Calculated properties

TaRh4Al5 (P4/mmm, No. 123) / DFT-LDA / DOS near EF (about ±0.2 eV) 0.299 states/eV per atom
Ba2Au4Zn3Ga (P-4m2, No. 115), (001)-plane biaxial strain: +3% / mBEEF / DOS near EF (about ±0.2 eV) 0.349 states/eV per atom